According to r²SCAN, Heusler MnRh2Ge (No. 225) has an electronic density of states near the Fermi level (within about 0.2 eV) of 0.293 states/eV per atom, a Fermi velocity averaged over the Fermi surface of 5.766 10⁵ m/s, a near-EF spin polarization of 71.45 % and a maximum site-projected spin moment of 3.955 Bohr magnetons.
At the rVV10 level, 1T-TaS2 (No. 164) (uniaxial strain ε = +3.6% along [11-20]) shows an electronic density of states near the Fermi level (within about 0.2 eV) of 0.585 states/eV per atom, a Fermi velocity averaged over the Fermi surface of 4.727 10⁵ m/s, a ΔE vs. the undeformed cell of 10.64 meV per atom and a uniaxial stress (tension positive) of 4.620 GPa.
At the optB88-vdW level, Ba2AgAu4Sb3 (P-4m2) shows an electronic density of states near the Fermi level (within about 0.2 eV) of 0.286 states/eV per atom.
At the rVV10 level, ordered SnS0.5Te1.5 (No. 8) shows an electronic density of states near the Fermi level (within about 0.2 eV) of 0.301 states/eV per atom.
According to r²SCAN, Nb5VMo2 (No. 5) has an electronic density of states near the Fermi level (within about 0.2 eV) of 1.005 states/eV per atom.
According to r²SCAN, SrAg5 (No. 191) ((11-20) biaxial strain, ε = +1.5%) has an electronic density of states near the Fermi level (within about 0.2 eV) of 0.382 states/eV per atom, a ΔE vs. the undeformed cell of 2.614 meV per atom and an average in-plane stress (tensile positive) of 1.412 GPa.
At the GGA-PBEsol level, Sc2Zr2CoNiZn2 (No. 107) (remark: doubtful: the average over energy may be far from the value at the Fermi level itself, and can even change the other way) shows an electronic density of states near the Fermi level (within about 0.2 eV) of 0.835 states/eV per atom.
At the r²SCAN level, BaCaZn (No. 123) shows an electronic density of states near the Fermi level (within about 0.2 eV) of 0.831 states/eV per atom, a ħω_p (directional average) of 3.683 eV, an ωp (basal plane) of 4.004 eV, a Drude plasma energy ħω_p along the c axis of 2.939 eV, a direction-averaged resistivity scaling figure of merit (ρ0λ) of 19.03 10⁻¹⁶ Ω m² and a ρλ perpendicular to the c-axis of 16.26 10⁻¹⁶ Ω m².
At the GGA-PBEsol level, Sc2RuCd2 (No. 139) shows an electronic density of states near the Fermi level (within about 0.2 eV) of 0.426 states/eV per atom, a GH of 39.85 GPa, a Hill-averaged Young's modulus of 104.0 GPa, a second-order elastic constant C11 of 162.3 GPa, a second-order elastic constant C12 of 60.93 GPa and a second-order elastic constant C13 of 74.80 GPa.
At the optB88-vdW level, Lu2Pd2PBiO2 (P4mm) (on the lattice of La2Pd2PBiO2) shows an electronic density of states near the Fermi level (within about 0.2 eV) of 0.617 states/eV per atom.
According to DFT-LDA, B1 ZrN (uniaxial strain ε = -1.5% along [111]) has an electronic density of states near the Fermi level (within about 0.2 eV) of 0.309 states/eV per atom, a Fermi velocity averaged over the Fermi surface of 10.59 10⁵ m/s, a ΔE vs. the undeformed cell of 2.825 meV per atom and a uniaxial stress (tension positive) of -5.184 GPa.
At the r²SCAN level, Nb7Au (No. 123) shows an electronic density of states near the Fermi level (within about 0.2 eV) of 0.818 states/eV per atom.
At the GGA-PBEsol level, BaCaLa2Cu (P4/mmm) shows an electronic density of states near the Fermi level (within about 0.2 eV) of 1.456 states/eV per atom, a GH of 12.90 GPa, a Hill-averaged Young's modulus of 33.45 GPa, a second-order elastic constant C11 of 46.92 GPa, a second-order elastic constant C12 of 28.15 GPa and a second-order elastic constant C13 of 11.64 GPa.
At the GGA-PBEsol level, Zr2NbVN4 (No. 25) shows an electronic density of states near the Fermi level (within about 0.2 eV) of 0.557 states/eV per atom, a GH of 149.5 GPa, a Hill-averaged Young's modulus of 382.3 GPa, a Hill-averaged Poisson ratio of 0.278, a longitudinal acoustic velocity (polycrystalline average) of 8.088 km/s and an isotropic aggregate VS of 4.482 km/s.
According to WC, LaAu2ZnGa2 (No. 164) has an electronic density of states near the Fermi level (within about 0.2 eV) of 0.470 states/eV per atom.
At the r2SCAN+SOC level, BaAg2PtAu (I4mm) (on the lattice of BaMg2PtAu) shows an electronic density of states near the Fermi level (within about 0.2 eV) of 0.346 states/eV per atom.
At the HSE level, BaZn2InSn (No. 119) (lattice parameters set to BaAu2InSn values) shows an electronic density of states near the Fermi level (within about 0.2 eV) of 0.352 states/eV per atom.
At the HSE level, LaZn (No. 74) shows an electronic density of states near the Fermi level (within about 0.2 eV) of 0.730 states/eV per atom and a Fermi velocity averaged over the Fermi surface of 4.150 10⁵ m/s.
At the HSE level, TiAl6 (No. 12) shows an electronic density of states near the Fermi level (within about 0.2 eV) of 0.503 states/eV per atom.
At the HSE03 level, Y3Au2Ga (No. 123) shows an electronic density of states near the Fermi level (within about 0.2 eV) of 0.440 states/eV per atom.
At the r2SCAN+D3(BJ)-ATM level, LuZrZn6 (No. 187) shows an electronic density of states near the Fermi level (within about 0.2 eV) of 0.374 states/eV per atom.
At the GGA-PBEsol level, BaCu2Al (No. 194) shows an electronic density of states near the Fermi level (within about 0.2 eV) of 0.562 states/eV per atom, a GH of 20.54 GPa, a Hill-averaged Young's modulus of 54.71 GPa, a second-order elastic constant C11 of 118.6 GPa, a second-order elastic constant C12 of 48.46 GPa and a second-order elastic constant C13 of 24.36 GPa.
At the optB86b-vdW level, CaAu2GaGe (No. 107) shows an electronic density of states near the Fermi level (within about 0.2 eV) of 0.401 states/eV per atom.
According to OFR2, VFeBi (No. 194) has an electronic density of states near the Fermi level (within about 0.2 eV) of 1.284 states/eV per atom.
According to r²SCAN, WTaS2Se2 (P-6m2) has an electronic density of states near the Fermi level (within about 0.2 eV) of 0.409 states/eV per atom.
According to HSE, FeRuB2 (No. 44) has an electronic density of states near the Fermi level (within about 0.2 eV) of 0.272 states/eV per atom and a Fermi velocity averaged over the Fermi surface of 4.674 10⁵ m/s.
According to r²SCAN, NaCl-type GaTe (+2.25% (001) biaxial strain, out-of-plane dimension fixed) has an electronic density of states near the Fermi level (within about 0.2 eV) of 0.430 states/eV per atom, a Fermi velocity averaged over the Fermi surface of 10.49 10⁵ m/s, a ΔE vs. the undeformed cell of 8.108 meV per atom and an average in-plane stress (tensile positive) of 2.391 GPa.
According to WC, Ti2VC3 (No. 164) has an electronic density of states near the Fermi level (within about 0.2 eV) of 0.339 states/eV per atom.
According to HSE, La4Hf (R-3m) (at 2 GPa) has an electronic density of states near the Fermi level (within about 0.2 eV) of 1.129 states/eV per atom.
At the HISS level, YCu5As (P4/mmm) shows an electronic density of states near the Fermi level (within about 0.2 eV) of 0.290 states/eV per atom.
At the HSE level, TaW2Mo5 (No. 139) shows an electronic density of states near the Fermi level (within about 0.2 eV) of 0.424 states/eV per atom, a GH of 131.9 GPa, a Hill-averaged Young's modulus of 343.2 GPa, a second-order elastic constant C11 of 458.9 GPa, a second-order elastic constant C12 of 230.7 GPa and a second-order elastic constant C13 of 169.9 GPa.
At the HSE level, CdAl2 (No. 225) shows an electronic density of states near the Fermi level (within about 0.2 eV) of 0.288 states/eV per atom, a Fermi velocity averaged over the Fermi surface of 12.21 10⁵ m/s, a GH of 6.77 GPa, a Hill-averaged Young's modulus of 19.53 GPa, a second-order elastic constant C11 of 57.63 GPa and a second-order elastic constant C12 of 55.61 GPa.